DFT results

## amorphous In-Ga mixed oxide with a molar In-to-Ga ratio of 1:5, Ga atom (neighbours O at 1.87, 1.88, 1.89 and 2.05 Å; H at 1.74 Å; nearest metal In at 3.02 Å; 1.74 Å from the defect) at an O vacancy holding two H (charge 0; as two H on metals; the missing O was bonded to 1 In and 2 Ga; nearest metals Ga at 2.0 Å, In at 2.0 Å, Ga at 2.4 Å, Ga at 3.0 Å and Ga at 3.2 Å)
r²SCAN results
remark: not checked against measurements; a learned potential made the glass; with the core hole its sign may differ
initial-state Ga 1s binding-energy shift (relative to its element's mean in the defect-free film): 0.01 eV
initial-state Ga 1s binding-energy shift (relative to the same atom without the defect): 0.24 eV

## (101) surface of α-cristobalite SiO2 with 4.9 Q³ silanols/nm², band of the bend of OH bonded to Hf (2 modes per cell) at the reacting site before the step Hf-O-H* + Hf(NMe2)4 → Hf-O-Hf(NMe2)3* + HNMe2 (earlier: HfCl4 binds at O-H and loses Cl as HCl, then H2O replaces the grafted group's Cl with OH, releasing HCl (three times)), 1.6 nm² cell
r2SCAN+rVV10 results
remark: such values missed their lab check in r2SCAN+rVV10; less sure, as it couples to atoms that were held
harmonic wavenumber of the band's lowest mode: 625 cm-1
harmonic wavenumber of the band's highest mode: 653 cm-1

## hydroxylated (001) surface of monoclinic HfO2 with 7.6 bridging OH groups per nm², Cl atom (bonded to Hf of the surface; accepting an H bond from O) of reacted AlCl3 (split into AlCl2 (on Hf and O) and Cl (on Hf)), coverage 0.95 per nm²
r2SCAN ΔSCF on r2SCAN+rVV10 geometries results
remark: not checked against measurements; other products may be lower
core-level Cl 2p3/2 binding-energy shift (relative to Cl bonded to Al in gaseous AlCl3): -3.77 eV
initial-state part of the Cl 2p3/2 shift (relative to Cl bonded to Al in gaseous AlCl3): -2.13 eV
final-state (screening) part of the Cl 2p3/2 shift (relative to Cl bonded to Al in gaseous AlCl3): -1.64 eV

## silicon interstitial in amorphous Ta40W35Si25, relaxed from the largest voids, mean over sites
r²SCAN results
remark: a learned potential made the glass
Bader charge of Si (at rest): -0.74 e
Bader volume of Si (at rest): 14.9 Å³
magnetic moment of Si (at rest): 0 μB
distance from Si to its nearest atom (at rest): 2.37 Å

## Li-P co-doped h-BN-like GaN (12.5% Li, 12.5% P of cation sites), constrained to be planar, stress-free, one quasi-random Ga36Li6P6N48 cell
r2SCAN+rVV10 results
remark: not checked against measurements
energy relative to the wurtzite phase: 353.0 meV per formula unit

## penetration of atomic phosphorus into the silicon-terminated (112) surface of tetragonal-phase MoSi2, 1.2 P atoms/nm², from its most stable site on the surface to that up to 2.15 Å deep
RPBE on rescaled rev-vdW-DF2 geometries results
remark: not checked against measurements; the saddle leads to a state with a displaced host atom
overall barrier (without zero-point energy): 4.44 eV

## Ru(CH3)Cp(CO)2 adsorbed on Ru(0001) precovered with 10.1 H per nm², 1.59 nm² cell
rev-vdW-DF2 results
remark: the search may have missed a lower arrangement of the layer
net Bader charge on the adsorbate: -0.80 e
work function change on adsorption: -0.81 eV
highest harmonic wavenumber of the adsorbate: 3166 cm-1

## a-Al2O3 (7.2 F/nm²), O atom (bonded to Ru; one of 3 alike) of intact adsorbed RuO4, coverage 0.90 per nm²
r2SCAN+rVV10 results
remark: one small patch, and a learned potential made the glass; the surface is metastable, as it has a lower form
bond length O-Ru: 1.67 Å
height above the adsorbate-free surface's top heavy atom: 1.6 Å

## wurtzite GaN in P63mc, no. 186, Al interstitial defect (Al_i), charge +1, no free-carrier scattering, 1e20 defects/cm³, averaged over directions
HSE06 (partly with r2SCAN force constants) + T-matrix and Boltzmann transport results
remark: the same calculation in r2SCAN missed its lab check on dopants that give free carriers; the defect's scattering is probably a little low; rough, as an atom is too loosely held to be harmonic
lattice thermal conductivity at 200 K: 120 W/(m K)
lattice thermal conductivity at 400 K: 70.4 W/(m K)
lattice thermal conductivity at 600 K: 52.7 W/(m K)

## β-Si3N4 in P63/m, no. 176, Tc atom occupying a Si lattice site (Tc_Si), charge 0, spin 1/2, about Cs symmetry, nucleus: N with 2 Si at 1.71 Å and 1 Tc at 2.02 Å, 2.02 Å from the atom with the most spin
r2SCAN on HSE06 geometries results
remark: in a test radical the isotropic part was over 25% off the all-electron value
isotropic ¹⁴N hyperfine coupling a: -2.82 MHz
axial ¹⁴N hyperfine coupling b (A∥ = a + 2b): 0.77 MHz

## GaAl3P4 in P-43m, Ag on Ga's site, an ordered alloy
HSE06 results
distance from the Ag atom to its nearest neighbour, P (charge +1): 2.50 Å
displacement of the Ag atom from the lattice site (charge +1): 0.01 Å
distance from the Ag atom to its nearest neighbour, P (charge -2): 2.47 Å
displacement of the Ag atom from the lattice site (charge -2): 0.01 Å

## 4H-SiC in P63mc, no. 186, antisite C on the Si sublattice complexed with a Sc atom occupying a Si lattice site (C_Si–Sc_Si), 4H polytype, charge 0, spin 1/2, on the hexagonal site of Si and the quasi-cubic site of Si, about Cs symmetry, nucleus: C with 3 Si at 1.86 to 1.87 Å, with the most spin
PBEsol on HSE06 geometries results
isotropic ¹³C hyperfine coupling a: 65.5 MHz
axial ¹³C hyperfine coupling b (A∥ = a + 2b): 51.6 MHz
net spin on the atom (in its Voronoi cell): 0.588 electrons

## BeSe in F-43m, in tension along [111], other stresses relaxed
r²SCAN results
distance between the Be-Se neighbours that the load stretches most (at 12.5% tensile strain): 2.551 Å
distance between the Be-Se neighbours that the load stretches most (at 13.8% tensile strain): 2.605 Å
distance between the Be-Se neighbours that the load stretches most (at 15% tensile strain): 2.663 Å

## (Se_S–V_S) pair, both in one S plane, in free-standing trigonal-prismatic (2H) monolayer MoS2
HSE06 results
most stable charge with Fermi level in mid gap: 0.00 e
highest stable charge: 0.00 e
lowest stable charge: -1 e

## diffusive transport of molybdenum along the Ir(111)/TiN(111) coincidence interface (TiN terminated by Ti), matched at 16:13 surface cells, rotated by 13.9°, TiN strained by 0.8% and 0.8%
RPBE results
remark: the same calculation in r2SCAN missed its lab check; an idealized interface; metastable, as the host can rebuild around the defect
segregation energy from its most stable site in bulk Ir (negative if bound): 0.19 eV

## amorphous In-Ga mixed oxide with a molar In-to-Ga ratio of 1:2, O atom (bonded to 1 In and 2 Ga at 1.82 to 2.11 Å), defect-free, quenched sample 4
r2SCAN with semicore states results
remark: such values missed their lab check; a learned potential made the glass
quadrupole coupling C_Q of ¹⁷O: 5.65 MHz

## amorphous In-Zn mixed oxide with a molar In-to-Zn ratio of 5:1, In atom (with a share of the trapped electrons; neighbours O at 2.16, 2.26, 2.26 and 2.37 Å; H at 2.21 Å; nearest metal In at 2.77 Å; 1.86 Å from the defect) at an O vacancy holding one H (charge -1; as H on metal; the missing O was bonded to 4 In; nearest metals In at 1.9 Å, In at 2.0 Å, In at 2.3 Å, In at 2.9 Å and Zn at 3.7 Å)
LAK ΔSCF on r2SCAN geometries results
remark: not checked against measurements; a learned potential made the glass; it may ionize in a larger cell; metals trap two of the electrons, and in HSE06 such forms are almost never as stable as charge +1; without the cell's charged background, about 0.2 eV higher per unit of positive charge
core-level In 3d binding-energy shift (relative to its element's mean in the defect-free film): -0.24 eV

## a-In–Ga–Zn–O with cation ratio In:Ga:Zn = 2:3:1, metal atom (of those within 4 Å) whose 1s level changes most at interstitial H (charge +1)
r2SCAN ΔSCF results
remark: not checked against measurements; a learned potential made the glass; some sites include a lasting rearrangement of the glass
scatter (1σ) of the core-level Ga 2p binding-energy shift (over 20 sites where that is Ga): 0.24 eV

## a free-standing (101) film of 8 cation layers cut from polar orthorhombic (Pca21) Hf0.5Zr0.5O2, polar axis c, Hf and Zr in alternate planes, with 3 H2O taken up on each face and 1 × (H⁺ taken off on the positive face and H⁺ added on the negative face) per 37 Å² cell
r2SCAN+rVV10 results
remark: not checked against measurements
mean Bader charge of H2O bound to 1 cation (at the polarization's negative face): 0.00 e

## PH3 adsorbed on the Rh (100) facet
rev-vdW-DF2 results
remark: this method missed its lab check on binding energies
harmonic free energy of adsorption at 10 Pa (200 °C): -0.62 eV
harmonic free energy of adsorption at 10 Pa (300 °C): -0.40 eV
harmonic free energy of adsorption at 10 Pa (400 °C): -0.19 eV

## zinc-blende AlAs in F-43m, no. 216, As vacancy defect complexed with a H interstitial defect (Vac_As–H_i), charge -1, Cs symmetry, local vibrational mode: the 4th highest of 5, mostly of atoms other than the defect's H, in a phonon gap
r²SCAN results
remark: its lab check passed, but had no case like this
isotope shift of the harmonic wavenumber (D in place of the defect's H): -6.2 cm-1
harmonic H/D wavenumber ratio (D in place of the defect's H): 1.022

## a-In–Ga–Zn–O with cation ratio In:Ga:Zn = 1:2:1, O atom (bonded to 2 In, 1 Ga and 1 Zn; 2.95 Å from the defect) at an O vacancy holding two H (charge +2; as one H on metal and a hydroxyl; the missing O was bonded to 1 In, 1 Ga and 1 Zn; nearest metals Zn at 1.9 Å, Ga at 2.1 Å, In at 2.9 Å, Ga at 3.3 Å and Ga at 3.3 Å)
r²SCAN results
remark: not checked against measurements; a learned potential made the glass; without the cell's charged background, about 0.2 eV higher per unit of positive charge; with the core hole its sign may differ
initial-state O 1s binding-energy shift (relative to its element's mean in the defect-free film): -0.20 eV
initial-state O 1s binding-energy shift (relative to the same atom without the defect): -0.08 eV

## polar Pca2_1 Hf0.5Zr0.5O2(001) slab between the Ti faces of two TiN(111) electrodes shorted together, 8 cation planes thick, ordered alloy, rock-salt TiN strained to fit the film, abrupt single-domain model, polarization counted from cubic fluorite, polarized from bottom to top, with one added O atom between cation planes 2 and 3 from the bottom, one per 79 Å², neutral cell, planes counted from the interface that the polarization points away from
r2SCAN+rVV10 results
remark: not checked against measurements; the film became distorted at an interface
mean cation Bader charge in cation plane 7: 2.55 e
mean cation Bader charge in cation plane 8: 1.99 e

## Si dangling bond bonded to two Si atoms and one Ge atom near the SiO2/strained Si0.75Ge0.25(110) interface, Si0.75Ge0.25 at the in-plane lattice constant of Si, 0.8 Å into the Si0.75Ge0.25 from interface 2, total charge +1, reaction: Si-H → bare Si + H in a nearby bond
HSE06 results
remark: one path at one site in one model; an end point may not be fully relaxed; more than one step, with one saddle converged; this method missed its lab check
energy of the transition state relative to the neutral passivated site alone and a hole at the valence edge of Si0.75Ge0.25: 2.46 eV

## Hf2Si2O5N2 (amorphous), reaction Si-O + NH3 → Si-NH2 + H-O of one molecule with one Si-O bond, at one 1.59 Å bond picked as typical, with the attacked Si bonded to 4 O, and the leaving O to 1 Si and 1 Hf at an angle of 129° to the bond
transition-state theory on r2SCAN+rVV10 results
remark: not checked against measurements; a learned potential made the glass; other bonds change too; the highest of 2 saddles; includes the molecule's move from another atom, where it may react more easily; a higher saddle may lie on the way; no tunnelling or back reaction
log10 of the prefactor in s⁻¹ (including the zero-point term, 25 °C): 15.7
log10 of the prefactor in s⁻¹ (including the zero-point term, 400 °C): 14.4
log10 of the prefactor in s⁻¹ (including the zero-point term, 900 °C): 14.1

## reaction TiCpCl3(g) + 2 SiH3CH3(g) → TiSi2(s) + CpH(g) + 2 CH4(g) + 3 HCl(g)
ωB97M-V with measured sublimation enthalpies and rev-vdW-DF2's formation energy of the solid results
remark: this method missed its lab check
reaction enthalpy at 298 K: 1.59 eV

## cubic In2O3, Tc atom occupying an In lattice site (Tc_In), charge +3, spin 1/2, on the In site with 6 O at a mean 2.19 Å, about C2 symmetry, nucleus: In with 5 O at 2.12 to 2.18 Å, 3.49 Å from the atom with the most spin, mean of 2 alike
r2SCAN on HSE06 geometries results
remark: the isotropic part lacks core polarization
isotropic ¹¹⁵In hyperfine coupling a: 40.8 MHz
axial ¹¹⁵In hyperfine coupling b (A∥ = a + 2b): 1.11 MHz

## Zn_6/H:Si(100)-(2×1), each dimer atom singly H-capped, unreacted with the surface
r2SCAN+rVV10 results
remark: this method missed its lab check; a lower flat form between the capping groups may have been missed; a larger cell may hold a lower, longer shape; rests on an intact structure that is metastable against reacting with the surface; the flat form isn't level
energy of the heaped or upright form less the flat-lying form: -0.55 eV

## RhSi in P213, no. 198, B20 structure, in tension along [111], other stresses relaxed
r²SCAN results
true tensile stress (at 1% tensile strain): 2.62 GPa
true tensile stress (at 2.5% tensile strain): 6.23 GPa
true tensile stress (at 5% tensile strain): 11.4 GPa
true tensile stress (at 7.5% tensile strain): 15.3 GPa
true tensile stress (at 10% tensile strain): 18.1 GPa
true tensile stress (at 12.5% tensile strain): 19.3 GPa

## regular Si atom (as a self-trapping site) near the interface of SiO2 on Si3N4, 5.4 Å into the amorphous Si3N4 from interface 1, at a site bonded to 4 N
HSE06 results
remark: one site in one model; the carrier is trapped on other atoms nearby
net spin moment (charge state -1): 1 μB
largest Hirshfeld spin of one atom, on Si (charge state -1): 0.51 μB

## (100)-oriented Si0.5Ge0.5 with a 2×1 surface whose dimer atoms each carry one Cl, etch step (*Si)SiCl3 → *SiCl + SiCl2(g) (SiCl2 leaving; once the site has reacted with 2 HCl), at the Si that starts bonded to Cl at 2.04, Cl at 2.04, Cl at 2.04 and Si at 2.38 Å, whose 2.04 Å bond breaks, whose 2.38 Å bond breaks, 1.22 nm² cell
RPBE//r2SCAN+rVV10 results
remark: r2SCAN+rVV10 missed its lab check on barriers; includes the strain of a crowded layer; may include the relief of strain in an etched pit; one random arrangement of the alloy
reverse barrier (from the adsorbed products): 0.90 eV

## monoclinic Ga2O3, Al atom occupying a Ga lattice site complexed with a Li atom occupying a Ga lattice site (Al_Ga–Li_Ga), charge -1, spin 1/2, on the Ga site with 4 O at a mean 1.84 Å and the Ga site with 6 O at a mean 2.00 Å, about C1 symmetry, nucleus: Ga with 6 O at 1.93 to 2.09 Å, 2.01 Å from the atom with the most spin
r2SCAN on HSE06 geometries results
quadrupole coupling eQVzz/h of ⁶⁹Ga: 11.9 MHz
net spin on the atom (in its Voronoi cell): -0.007 electrons